* Cs2ZrO3 (space group Cmcm): DFT (r2SCAN) cell volume per atom 21.8 Å^3/atom
* CsSrF3 (space group R-3c): DFT (r2SCAN) cell volume per atom 21.4 Å^3/atom